Computed values

Within PET-OMAD-S (machine-learned potential), MgZn₃S₄ (P4̄3m) is found to have a polycrystalline transverse sound velocity of 2.779 km s⁻¹ and a Debye temperature from elastic wave velocities of 341.4 K.
Within DFT-PBEsol, Cs₃RbPd₂C₄ (Cm) is found to have a polycrystalline transverse sound velocity of 1.730 km s⁻¹ and a Debye temperature from elastic wave velocities of 190.6 K.
Within DFT-PBEsol, YSc₃Sb₄ (Pm3̄m) is found to have a polycrystalline transverse sound velocity of 2.549 km s⁻¹ and a Debye temperature from elastic wave velocities of 286.4 K.
rock-salt cesium chloride (Fm3̄m) was studied in DFT-PBE, where its polycrystalline transverse sound velocity equals 1.385 km s⁻¹ and its Debye temperature from elastic wave velocities equals 130.1 K. In the lab, CsCl (CsCl structure, Pm-3m) shows a transverse speed of sound of 1.585 km/s (polycrystal, derived from elastic constants and density, VRH average). In the lab, CsCl (Pm-3m) shows a Debye temperature of 175 K (from measurements near half the Debye temperature).
RbKMg₂F₆ (Fm3̄m) was studied in PET-OMAD-S (machine-learned potential), where its polycrystalline transverse sound velocity equals 3.523 km s⁻¹ and its Debye temperature from elastic wave velocities equals 493.9 K.
Within DFT-PBEsol, CdHg₃Te₄ (P4̄3m) is found to have a polycrystalline transverse sound velocity of 1.371 km s⁻¹ and a Debye temperature from elastic wave velocities of 140.9 K.
ScAlN₂ (P4̄m2) (+1% biaxial strain in the (001) plane) was studied in DFT-PBEsol, where its polycrystalline transverse sound velocity equals 4.197 km s⁻¹ and its Debye temperature from elastic wave velocities equals 606.8 K.
Within PET-OMAD-S (machine-learned potential), Al₃Cu (Pm3̄m) is found to have a polycrystalline transverse sound velocity of 2.878 km s⁻¹ and a Debye temperature from elastic wave velocities of 391.8 K.
CdZnS₂ (P4̄m2) (+1.2% biaxial strain in the (001) plane) was studied in DFT-PBEsol, where its polycrystalline transverse sound velocity equals 2.298 km s⁻¹ and its Debye temperature from elastic wave velocities equals 274.3 K.
Within DFT-PBEsol, BeHg₃Te₄ (P4̄3m) is found to have a polycrystalline transverse sound velocity of 1.529 km s⁻¹ and a Debye temperature from elastic wave velocities of 162.6 K.
Within DFT-PBEsol, InAl₂P₂Sb (I4̄m2) is found to have a polycrystalline transverse sound velocity of 2.974 km s⁻¹ and a Debye temperature from elastic wave velocities of 338.2 K.
Within PET-OMAD-S (machine-learned potential), Y₃Ag₂Ir (P3̄m1) is found to have a polycrystalline transverse sound velocity of 2.001 km s⁻¹ and a Debye temperature from elastic wave velocities of 240.5 K.
Al2GaP2As (I-4m2) was studied in DFT-PBEsol, where its polycrystalline transverse sound velocity equals 3.645 km s⁻¹ and its Debye temperature from elastic wave velocities equals 436.5 K.
Within DFT-PBEsol, LaYNb₂O₈ (C2) is found to have a polycrystalline transverse sound velocity of 3.235 km s⁻¹, a Debye temperature from elastic wave velocities of 460.5 K and a mh* (harmonic average over directions) of 1.759 m0.
Cu₃Ir (Pm3̄m) was studied in PET-MAD-S 1.6 (machine-learned potential), where its polycrystalline transverse sound velocity equals 2.407 km s⁻¹ and its Debye temperature from elastic wave velocities equals 348.7 K.
Within DFT-PBEsol, GaAl₂N₃ (P3m1) (-1% biaxial strain in the (0001) plane) is found to have a polycrystalline transverse sound velocity of 5.138 km s⁻¹ and a Debye temperature from elastic wave velocities of 774.6 K.